First-principles data

monoclinic La4IrAg2 in C2/m by r2SCAN -> average atomic basin volume of lanthanum from Bader analysis 30.2 Å^3, average atomic basin volume of iridium from Bader analysis 34.9 Å^3, average atomic basin volume of silver from Bader analysis 30.4 Å^3
monoclinic Nb2Mn3Ir in C2/m by r2SCAN -> average atomic basin volume of niobium from Bader analysis 15.5 Å^3, average atomic basin volume of manganese from Bader analysis 12.6 Å^3, average atomic basin volume of iridium from Bader analysis 21.2 Å^3
tetragonal Mo4SiB in P4/mcc by r2SCAN -> average atomic basin volume of molybdenum from Bader analysis 14.3 Å^3, average atomic basin volume of silicon from Bader analysis 12.9 Å^3, average atomic basin volume of boron from Bader analysis 9.4 Å^3
tetragonal NbFePt6 in P4/mmm by r2SCAN -> average atomic basin volume of niobium from Bader analysis 11.4 Å^3, average atomic basin volume of iron from Bader analysis 10.0 Å^3, average atomic basin volume of platinum from Bader analysis 16.7 Å^3
monoclinic Sc8Co2Sn in C2/m by r2SCAN -> average atomic basin volume of scandium from Bader analysis 15.2 Å^3, average atomic basin volume of cobalt from Bader analysis 35.1 Å^3, average atomic basin volume of tin from Bader analysis 44.1 Å^3
monoclinic C3H9ClOPdS in P2_1/c by r2SCAN+rVV10 -> average atomic basin volume of palladium from Bader analysis 20.4 Å^3, average atomic basin volume of hydrogen from Bader analysis 6.1 Å^3, average atomic basin volume of carbon from Bader analysis 11.1 Å^3, average atomic basin volume of oxygen from Bader analysis 18.2 Å^3, average atomic basin volume of sulfur from Bader analysis 10.6 Å^3, average atomic basin volume of chlorine from Bader analysis 27.7 Å^3
tetragonal BaPd2Bi2 in I4/mmm by r2SCAN+rVV10 -> average atomic basin volume of barium from Bader analysis 28.1 Å^3, average atomic basin volume of palladium from Bader analysis 23.2 Å^3, average atomic basin volume of bismuth from Bader analysis 29.6 Å^3
tetragonal ScRh2Sb in I4/mmm by r2SCAN -> average atomic basin volume of scandium from Bader analysis 9.8 Å^3, average atomic basin volume of rhodium from Bader analysis 18.4 Å^3, average atomic basin volume of antimony from Bader analysis 19.1 Å^3